compound; symmetry; theory; absorption of a small sphere in water (400 to 700 nm) [μm²/μm³]; absorption of a small sphere in water (700 to 1350 nm) [μm²/μm³]
CuGaMgPt; No. 216; r2SCAN; 26; 1.6
CuSSe; No. 10; r2SCAN; 18; 20
Cu2PdY3; No. 65; r2SCAN; 31; 7.2
Y2Ni3AgSi4; P-4m2; r2SCAN; 18; 7.5